Calculated properties

Sc5BiTe4 [No. 71], (010) slab, 11.7 Å film | DFT-HSE06 | N(E) within ~0.2 eV of E_F: 0.482 states/eV per atom
MnPt2Al, (110) film, about 12 Å thick, with Zn for the outermost Al | DFT-r2SCAN | N(E) within ~0.2 eV of E_F: 0.405 states/eV per atom | spin polarization around the Fermi energy: -14.66 % | maximum local spin moment: 4.436 Bohr magnetons